Crystal; Symmetry; Theory; Birefringence at 589 nm, if that lies below the direct gap; Refractive index at 589 nm, if that lies below the direct gap
Cd2CSe2Br4; P2/m, monoclinic; r²SCAN+rVV10 with independent particles and HSE06's gap, at 589 nm; 0.728; 2.19
Cs2Pd3S4; Fmmm, orthorhombic; r²SCAN+rVV10 with independent particles and HSE06's gap, at 589 nm; 0.090; 2.79
rock salt strontium sulphide; Fm-3m, cubic; r²SCAN with independent particles and HSE06's gap, at 589 nm; 0.000; 2.14
Ba3BeO3Te; P6_3/mmc, hexagonal; r²SCAN with independent particles and HSE06's gap, at 589 nm; 0.081; 2.06
CaSnSiS4; P21; r²SCAN+rVV10 with independent particles and HSE06's gap, at 589 nm; 0.052; 2.79
BaTeS3; P2_1/m, monoclinic; r²SCAN with independent particles and HSE06's gap, at 589 nm; 0.481; 2.54
AuPO4 (gold(III) phosphate); C2/c, monoclinic; r²SCAN+rVV10 with independent particles and HSE06's gap, at 589 nm; 0.317; 2.03
wurtz-stannite CZSiS; -; r²SCAN with independent particles and HSE06's gap, at 589 nm; 0.091; 2.62